Computed values

monoclinic HfO2 in P21/c, Sc on Hf's site next to Zr on Hf's site, charge 0, spin 1/2, about C1 symmetry, nucleus: O with 2 Hf at 2.14 to 2.23 Å and 1 Sc at 2.19 Å, with the most spin; HSE06; smallest-magnitude principal value of the ¹⁷O hyperfine tensor 77.4 MHz; ¹⁷O HFC principal value A_ii (second largest in magnitude) 78.0 MHz; ¹⁷O principal hyperfine coupling constant (largest in magnitude) -289 MHz; core-polarisation term of the isotropic ¹⁷O HFCC 104 MHz
alpha-Al₂O₃, (La_Al–C_Al) defect complex, charge +2, spin 1/2, about C1 symmetry, nucleus: O with 3 Al at 1.79 to 1.98 Å, 2.08 Å from the atom with the most spin; HSE06; smallest-magnitude principal value of the ¹⁷O hyperfine tensor -28.8 MHz; ¹⁷O HFC principal value A_ii (second largest in magnitude) -29.1 MHz; ¹⁷O principal hyperfine coupling constant (largest in magnitude) -210 MHz; core-polarisation term of the isotropic ¹⁷O HFCC 49.7 MHz